Within DFT (r2SCAN), CaRuO3 (Pnma) is found to have a magnetic moment of 0.40 μ_B/atom. SnZrO3 (#148) was studied in DFT (r2SCAN), where its magnetic moment equals 0.00 μ_B/atom. RbAs3O8 (#15) was studied in hybrid DFT (HSE06), where its magnetic moment equals 0.00 μ_B/atom. thulium oxyselenide (Tm2O2Se) (#164) was studied in DFT (r2SCAN) (remark: 4f moments left out), where its magnetic moment equals 0.00 μ_B/atom. Within DFT (r2SCAN), LaCu3Zn2 (Cmcm) is found to have a magnetic moment of 0.00 μ_B/atom. Ta2WSn (P42/mmc) was studied in DFT (r2SCAN), where its magnetic moment equals 0.00 μ_B/atom. Within hybrid DFT (HSE06), wurtzite magnesium telluride is found to have a magnetic moment of 0.00 μ_B/atom. Zn3Y2Ge (#26) was studied in DFT (r2SCAN), where its magnetic moment equals 0.00 μ_B/atom. TcSc2 (#139) was studied in DFT (r2SCAN), where its magnetic moment equals 0.00 μ_B/atom. Within HSEsol, Rh8MgK7Rb16Cl48 (#8) (remark: the magnetic order is undecided) is found to have a magnetic moment of 0.01 μ_B/atom. Within r²SCAN+rVV10, GaHg2CuS4 (#82) is found to have a magnetic moment of 0.00 μ_B/atom. Mn5Si3-type Y5Si3 was studied in DFT (r2SCAN), where its magnetic moment equals 0.00 μ_B/atom.